DFT results

1. Ag5PdSn2 [R3m]: HSE V/N 18.5 Å3/atom
2. W$_3$Ru$_4$Ti [I4/mmm], at the lattice parameters of Nb$_3$Ru$_4$Ti: WC DOS near E$_F$ (about ±0.2 eV) 0.815 states/eV per atom
3. BaCu3O4 [Cmmm], +1.5% uniaxial strain along [001]: LDA (remark: doubtful) net magnetization 0.00 μ_B/atom
4. Ca$_2$ZnTe$_3$ [Immm]: r²SCAN hole conductivity effective mass (directional harmonic mean) 0.318 m_e
5. La$_3$Mg$_5$ScGa$_6$ [F222]: MACE-MPA-0 (machine-learned potential) (remark: without LO-TO splitting) highest optical phonon frequency at Γ 242 cm^-1
6. Pb$_3$ZrTi$_2$O$_9$ [P4/mmm], at a pressure of 1.5 GPa: r²SCAN V/N 12.9 Å3/atom
7. Nb$_5$O$_2$ [I4/mmm]: rVV10 ΔH$_f$ -1.06 eV per atom
8. gamma-TiCu [P4/nmm], [110], [001] shear strain component = +2.25%: EAM (force field) strain-induced change in total energy 1.692 meV atom⁻¹, τ 1.649 GPa